crystal, system, method, remark, result
amorphous In2O3, "In atom (bonded to 6 O; to 5 O without the defect; 3.44 Å from the defect) at an O vacancy holding two H (charge 0; as two H on metals; the missing O was bonded to 3 In; nearest metals In at 2.2 Å, In at 2.3 Å, In at 2.4 Å, In at 3.2 Å and In at 3.2 Å)", LAK on r2SCAN geometries, "such values missed their lab check, which had only other elements; a learned potential made the glass", ¹¹⁵In C_Q 250 MHz
amorphous InGaZnO_x (In/Ga/Zn molar ratio 2/3/1), "In atom (bonded to 5 O; to 6 O without the defect; 3.18 Å from the defect) at interstitial H (charge -1; as H on metal; nearest metals In at 1.8 Å, Ga at 1.9 Å, In at 2.5 Å, Zn at 2.6 Å and In at 3.2 Å)", LAK on r2SCAN geometries, "such values missed their lab check, which had only other elements; a learned potential made the glass; usually not the lowest form at this charge", ¹¹⁵In C_Q -196 MHz
amorphous In-Ga mixed oxide with a molar In-to-Ga ratio of 2:1, "In atom (bonded to 6 O and 1 H; to 7 O without the defect; 2.29 Å from the defect) at an O vacancy holding two H (charge 0; as two H on metals; the missing O was bonded to 1 In and 2 Ga; nearest metals Ga at 2.0 Å, Ga at 2.1 Å, In at 2.4 Å, In at 2.9 Å and Ga at 3.6 Å)", HSE06 on r2SCAN geometries, "such values missed their lab check, which had only other elements; a learned potential made the glass", ¹¹⁵In C_Q -199 MHz
amorphous In-Zn mixed oxide with a molar In-to-Zn ratio of 1:2, "In atom (neighbours O at 2.04, 2.09, 2.09, 2.21 and 2.26 Å; nearest metal Zn at 2.94 Å; 2.78 Å from the defect) at interstitial H (charge +1; as a hydroxyl; nearest metals Zn at 2.3 Å, Zn at 2.4 Å, Zn at 2.5 Å, In at 2.6 Å and Zn at 2.7 Å)", LAK on r2SCAN geometries, "such values missed their lab check, which had only other elements; a learned potential made the glass; includes a lasting rearrangement of the glass; the sign means little, as η is near 1", ¹¹⁵In C_Q 231 MHz; quadrupolar asymmetry parameter ηQ 0.99
amorphous In-Ga mixed oxide with a molar In-to-Ga ratio of 1:2, "In atom (bonded to 6 O; 3.79 Å from the defect) at interstitial H (charge -1; as H on metal; nearest metals In at 1.9 Å, In at 2.0 Å, Ga at 3.2 Å, Ga at 3.2 Å and In at 3.5 Å)", DFT (r2SCAN), "such values missed their lab check, which had only other elements; a learned potential made the glass; usually not the lowest form at this charge; includes a lasting rearrangement of the glass", ¹¹⁵In C_Q -245 MHz; quadrupolar asymmetry parameter ηQ 0.26
amorphous InGaZnO_x (In/Ga/Zn molar ratio 1/4/1), "In atom (bonded to 6 O at 2.08 to 2.44 Å), defect-free, quenched sample 7", HSE06 on r2SCAN geometries, "such values missed their lab check, which had only other elements; a learned potential made the glass; the sign means little, as η is near 1", ¹¹⁵In C_Q -285 MHz
amorphous InGaZnO_x (In/Ga/Zn molar ratio 1/2/1), "In atom (bonded to 6 O; to 5 O without the defect; 3.60 Å from the defect) at an O vacancy holding one H (charge +1; as H on metal; the missing O was bonded to 1 In and 2 Ga; nearest metals Ga at 1.9 Å, In at 2.1 Å, Ga at 2.4 Å, Zn at 2.8 Å and In at 3.6 Å)", LAK on r2SCAN geometries, "such values missed their lab check, which had only other elements; a learned potential made the glass", ¹¹⁵In C_Q 342 MHz
amorphous InGaZnO_x (In/Ga/Zn molar ratio 3/1/2), "In atom (bonded to 6 O; 2.49 Å from the defect) at interstitial H (charge +1; as a hydroxyl; nearest metals In at 2.5 Å, Ga at 2.5 Å, In at 2.6 Å, In at 2.7 Å and Zn at 2.8 Å)", LAK on r2SCAN geometries, "such values missed their lab check, which had only other elements; a learned potential made the glass", ¹¹⁵In C_Q -188 MHz
amorphous In-Zn mixed oxide with a molar In-to-Zn ratio of 5:1, "In atom (bonded to 6 O at 2.03 to 2.35 Å), defect-free, quenched sample 6", DFT (r2SCAN), "such values missed their lab check, which had only other elements; a learned potential made the glass", ¹¹⁵In C_Q -248 MHz; quadrupolar asymmetry parameter ηQ 0.36
amorphous InGaZnO_x (In/Ga/Zn molar ratio 2/1/3), "In atom (bonded to 6 O; 2.79 Å from the defect) at two interstitial H from a split H2 (charge 0; as one H on metal and a hydroxyl; the metals nearest to either H are Zn at 1.7 Å, Zn at 1.8 Å, Zn at 2.2 Å, In at 2.6 Å and In at 2.8 Å)", HSE06 on r2SCAN geometries, "such values missed their lab check, which had only other elements; a learned potential made the glass", ¹¹⁵In C_Q -382 MHz
amorphous InGaZnO_x (In/Ga/Zn molar ratio 10/1/1), "In atom (bonded to 4 O; 3.30 Å from the defect) at interstitial H (charge -1; as H on metal; nearest metals In at 1.9 Å, In at 2.1 Å, Ga at 2.3 Å, Ga at 2.6 Å and In at 2.8 Å)", LAK on r2SCAN geometries, "such values missed their lab check, which had only other elements; a learned potential made the glass; usually not the lowest form at this charge", ¹¹⁵In C_Q -252 MHz
amorphous In-Zn mixed oxide with a molar In-to-Zn ratio of 1:1, "In atom (bonded to 5 O; 2.51 Å from the defect) at an O vacancy with one H 4.2 Å away (charge +1; as H on metal; the missing O was bonded to 3 In and 1 Zn; the metals nearest to the vacant site are In at 2.0 Å, In at 2.3 Å, In at 2.5 Å, Zn at 2.6 Å and Zn at 2.6 Å)", LAK on r2SCAN geometries, "such values missed their lab check, which had only other elements; a learned potential made the glass", ¹¹⁵In C_Q 197 MHz
amorphous In-Ga mixed oxide with a molar In-to-Ga ratio of 1:1, "In atom (with a share of the trapped electrons; neighbours O at 2.15, 2.18, 2.20 and 2.47 Å; nearest metal Ga at 2.70 Å; 2.86 Å from the defect) at interstitial H (charge -1; as a hydroxyl; nearest metals Ga at 2.3 Å, Ga at 2.5 Å, In at 2.6 Å, Ga at 2.6 Å and In at 2.9 Å)", HSE06 on r2SCAN geometries, "such values missed their lab check, which had only other elements; a learned potential made the glass; metals trap two of the electrons, and in HSE06 such forms are almost never as stable as charge +1; includes a lasting rearrangement of the glass; the sign means little, as η is near 1", ¹¹⁵In C_Q 244 MHz; quadrupolar asymmetry parameter ηQ 0.95
amorphous InGaZnO_x (In/Ga/Zn molar ratio 2/1/2), "In atom (bonded to 6 O at 2.07 to 2.45 Å), defect-free, quenched sample 7", HSE06 on r2SCAN geometries, "such values missed their lab check, which had only other elements; a learned potential made the glass", ¹¹⁵In C_Q -353 MHz
amorphous In-Ga mixed oxide with a molar In-to-Ga ratio of 1:5, "In atom (bonded to 6 O; 3.76 Å from the defect) at interstitial H (charge +1; as a hydroxyl; nearest metals Ga at 2.3 Å, Ga at 2.5 Å, In at 2.5 Å, Ga at 2.6 Å and Ga at 3.0 Å)", LAK on r2SCAN geometries, "such values missed their lab check, which had only other elements; a learned potential made the glass", ¹¹⁵In C_Q 165 MHz
amorphous InGaZnO_x (In/Ga/Zn molar ratio 4/1/1), "In atom (bonded to 5 O at 2.06 to 2.20 Å), defect-free, quenched sample 7", DFT (r2SCAN), "such values missed their lab check, which had only other elements; a learned potential made the glass", ¹¹⁵In C_Q 360 MHz; quadrupolar asymmetry parameter ηQ 0.34
amorphous InGaZnO_x (In/Ga/Zn molar ratio 2/1/1), "In atom (bonded to 5 O; 3.70 Å from the defect) at an O vacancy (charge +2; the missing O was bonded to 1 In and 2 Ga; nearest metals Ga at 1.7 Å, Ga at 2.2 Å, In at 2.3 Å, Zn at 3.1 Å and In at 3.3 Å)", HSE06 on r2SCAN geometries, "such values missed their lab check, which had only other elements; a learned potential made the glass; includes a lasting rearrangement of the glass", ¹¹⁵In C_Q 131 MHz
amorphous InGaZnO_x (In/Ga/Zn molar ratio 5/1/3), "In atom (bonded to 5 O; 3.41 Å from the defect) at an O vacancy holding two H (charge 0; as two H on metals; the missing O was bonded to 2 In, 1 Ga and 1 Zn; nearest metals Zn at 2.1 Å, Ga at 2.1 Å, In at 2.2 Å, In at 2.3 Å and In at 3.4 Å)", LAK on r2SCAN geometries, "such values missed their lab check, which had only other elements; a learned potential made the glass", ¹¹⁵In C_Q 175 MHz
amorphous InGaZnO4, "In atom (with a share of the trapped electrons; neighbours O at 2.10, 2.17, 2.21 and 2.33 Å; H at 1.93 Å; nearest metal In at 2.98 Å; 1.68 Å from the defect) at an O vacancy holding one H (charge -1; as H on metal; the missing O was bonded to 3 In; nearest metals In at 1.7 Å, In at 1.8 Å, In at 2.2 Å, Zn at 3.1 Å and In at 3.2 Å)", LAK on r2SCAN geometries, "such values missed their lab check, which had only other elements; a learned potential made the glass; it may ionize in a larger cell; metals trap two of the electrons, and in HSE06 such forms are almost never as stable as charge +1; the sign means little, as η is near 1", ¹¹⁵In C_Q 222 MHz; quadrupolar asymmetry parameter ηQ 0.92
amorphous In-Zn oxide (In:Zn = 2:1), "In atom (with a share of the trapped electrons; neighbours O at 2.09, 2.14, 2.17 and 2.31 Å; nearest metal In at 2.83 Å; 2.7 Å from the defect) at interstitial H (charge -1; as a hydroxyl; nearest metals Zn at 2.4 Å, In at 2.6 Å, In at 2.7 Å, Zn at 2.8 Å and In at 2.9 Å)", HSE06 on r2SCAN geometries, "such values missed their lab check, which had only other elements; a learned potential made the glass; it may ionize in a larger cell; metals trap two of the electrons, and in HSE06 such forms are almost never as stable as charge +1; includes a lasting rearrangement of the glass", ¹¹⁵In C_Q -131 MHz; quadrupolar asymmetry parameter ηQ 0.81
amorphous In-Ga-Zn oxide (In:Ga:Zn = 5:1:6), "In atom (bonded to 5 O at 2.07 to 2.28 Å), defect-free, quenched sample 6", HSE06 on r2SCAN geometries, "such values missed their lab check, which had only other elements; a learned potential made the glass", ¹¹⁵In C_Q 301 MHz
amorphous In-Zn oxide (In:Zn = 1:3), "In atom (bonded to 5 O; 3.68 Å from the defect) at an O vacancy holding one H (charge +1; as H on metal; the missing O was bonded to 4 Zn; nearest metals Zn at 1.9 Å, Zn at 2.0 Å, Zn at 2.1 Å, Zn at 2.7 Å and Zn at 3.4 Å)", DFT (r2SCAN), "such values missed their lab check, which had only other elements; a learned potential made the glass; the sign means little, as η is near 1", ¹¹⁵In C_Q -212 MHz; quadrupolar asymmetry parameter ηQ 0.97
amorphous In-Zn oxide (In:Zn = 1:5), "In atom (with a share of the trapped electrons; neighbours O at 2.11, 2.15 and 2.17 Å; nearest metal Zn at 2.52 Å; 1.65 Å from the defect) at an O vacancy with one H 3.5 Å away (charge -1; as H on metal; the missing O was bonded to 1 In and 3 Zn; the metals nearest to the vacant site are In at 1.6 Å, Zn at 1.9 Å, Zn at 2.6 Å, Zn at 2.6 Å and Zn at 3.0 Å)", LAK on r2SCAN geometries, "such values missed their lab check, which had only other elements; a learned potential made the glass; metals trap two of the electrons, and in HSE06 such forms are almost never as stable as charge +1; includes a lasting rearrangement of the glass", ¹¹⁵In C_Q -465 MHz; quadrupolar asymmetry parameter ηQ 0.33
amorphous In-Ga mixed oxide with a molar In-to-Ga ratio of 3:1, "In atom (bonded to 5 O; to 6 O without the defect; 2.77 Å from the defect) at an O vacancy holding one H (charge +1; as H on metal; the missing O was bonded to 3 In and 1 Ga; nearest metals Ga at 1.8 Å, In at 2.2 Å, In at 2.3 Å, In at 2.8 Å and Ga at 3.4 Å)", HSE06 on r2SCAN geometries, "such values missed their lab check, which had only other elements; a learned potential made the glass", ¹¹⁵In C_Q -200 MHz